Simulation summary

Within r²SCAN+rVV10, a surface Cu atom (bonded to 9 Cu, and to F of the adsorbate; level with the adsorbate-free surface's top heavy atom; one of 5 alike) beside intact adsorbed SnF4 on bare Cu(111) slab (adsorbate coverage of 1.14 per nm²) (remark: partly dissociated, with a bond stretched by over 18%) is found to have a shortest bond length Cu-Cu of 2.47 Å, a longest bond length Cu-Cu of 2.57 Å and a bond length Cu-F (to the adsorbate) of 2.15 Å.